Simulation summary

With DFT-r2SCAN, we obtain for V3FeNi2Si3 in Amm2, #38 a density of 6.18 g/cm^3, an energy above the lowest-energy combination of other phases of 28 meV per atom, a cohesive energy of 5.20 eV atom⁻¹ and a density of states at the Fermi energy of 0.32 per eV per atom.
With r2SCAN+rVV10, we obtain for TiMn3RuP4 in P21/m a density of 5.88 g/cm^3, an energy above the lowest-energy combination of other phases of 108 meV per atom, a cohesive energy of 4.70 eV atom⁻¹ and a density of states at the Fermi energy of 0.30 per eV per atom.
With DFT-r2SCAN, we obtain for Hf2Ti3Co2Pd13 in P4/mmm, #123 a density of 11.26 g/cm^3, an energy above the lowest-energy combination of other phases of 24 meV per atom, a cohesive energy of 5.14 eV atom⁻¹ and a density of states at the Fermi energy of 0.20 per eV per atom.
With r2SCAN+rVV10, we obtain for Mg5SiP2 in Pmmn, #59 a density of 2.04 g/cm^3, an energy above the lowest-energy combination of other phases of 31 meV per atom and a cohesive energy of 3.18 eV atom⁻¹.
With DFT-r2SCAN, we obtain for Mo2SiO6 in P21, #4 a density of 5.07 g/cm^3, an energy above the lowest-energy combination of other phases of 55 meV per atom, a cohesive energy of 6.02 eV atom⁻¹ and a density of states at the Fermi energy of 0.09 per eV per atom.
Calculations on SrMn(CO3)2 in P21/m, #11 with r2SCAN+U yield a density of 3.79 g/cm^3 and an energy above the lowest-energy combination of other phases of 45 meV per atom.
Calculations on Ti15FeC16 in Im-3m, #229 with DFT-r2SCAN yield a density of 5.00 g/cm^3, an energy above the lowest-energy combination of other phases of 62 meV per atom, a cohesive energy of 7.01 eV atom⁻¹ and a density of states at the Fermi energy of 0.16 per eV per atom.
Calculations on FeAlO3 in C2/m, #12 with r2SCAN+U yield a density of 4.28 g/cm^3 and an energy above the lowest-energy combination of other phases of 48 meV per atom.
Calculations on K2O in Pnma, #62 with DFT-PBEsol yield a density of 2.65 g/cm^3 and an energy above the lowest-energy combination of other phases of 32 meV per atom. When K2O (cubic, Fm-3m) is measured, the density is 2.32 g/cm³ (293 K, listed as specific gravity).
Calculations on Sn2C in Cmcm, #63 with DFT-r2SCAN yield a density of 5.77 g/cm^3, an energy above the lowest-energy combination of other phases of 360 meV per atom, a cohesive energy of 4.35 eV atom⁻¹ and a density of states at the Fermi energy of 0.32 per eV per atom.
Calculations on Ca2GaZr2N5 in P3m1 with DFT-r2SCAN yield a density of 5.15 g/cm^3, an energy above the lowest-energy combination of other phases of 52 meV per atom and a cohesive energy of 5.73 eV atom⁻¹.
With DFT-r2SCAN, we obtain for CrMoN2 in R3m a density of 7.65 g/cm^3, an energy above the lowest-energy combination of other phases of 77 meV per atom, a cohesive energy of 5.30 eV atom⁻¹ and a density of states at the Fermi energy of 0.24 per eV per atom.
With r2SCAN+rVV10, we obtain for MgZr2O5 in Pnma a density of 5.15 g/cm^3 and a cohesive energy of 7.09 eV atom⁻¹.
With DFT-r2SCAN, we obtain for TiFeGe in Pnma, #62 a density of 6.83 g/cm^3, an energy above the lowest-energy combination of other phases of -46 meV per atom, a cohesive energy of 4.92 eV atom⁻¹ and a density of states at the Fermi energy of 0.25 per eV per atom.
Calculations on CaZnHf2N4 in P-3m1, #164 with DFT-r2SCAN yield a density of 8.05 g/cm^3, an energy above the lowest-energy combination of other phases of 52 meV per atom and a cohesive energy of 5.87 eV atom⁻¹.
With r2SCAN+rVV10, we obtain for Na2BeS2 in Ibam, #72 a density of 2.19 g/cm^3, an energy above the lowest-energy combination of other phases of -24 meV per atom and a cohesive energy of 3.75 eV atom⁻¹.